Computed values

With r2SCAN+rVV10 with HSE06 band edges, we obtain for P4/nmm SmSF(001) on F-43m InAs(100) (remark: 4f levels left out) a VBM of SmSF relative to InAs of -2.12 eV and a CBM of SmSF relative to InAs of -0.371 eV. Calculations on F-43m ZnS(110) on F-43m SiC(110) with r2SCAN+rVV10 with HSE06 band edges yield a VBM of ZnS relative to SiC of -0.490 eV and a CBM of ZnS relative to SiC of 0.690 eV.